First-principles data

* a-InGaZnO (In:Ga:Zn = 2:1:1), 18 Zn atoms, quenched structure 7, no defects: r²SCAN (remark: not checked against measurements; a learned potential made the glass) standard deviation of the initial-state Zn 1s core-level shift across atoms 0.28 eV, initial-state min(EB) − ⟨EB⟩ for Zn 1s -0.41 eV, maximum initial-state Zn 1s CLS (site BE minus the atoms' mean BE) 0.70 eV
* pristine Ru(0001), (1-ethyl-1,4-cyclohexadiene)(ethylbenzene)ruthenium adsorbed on a full inhibitor layer of butanethiol (bound by BuSH → C4H9S* + ½ H2; 5.7 per nm²), less one molecule per cell,, 1.57 nm² surface unit cell, gas-phase pressure of 10 Pa: transition-state theory on r2SCAN+rVV10 (remark: not checked against measurements; with estimated vibrations) lg θeq for molecular adsorption at 250 °C, with no reactions considered -8.3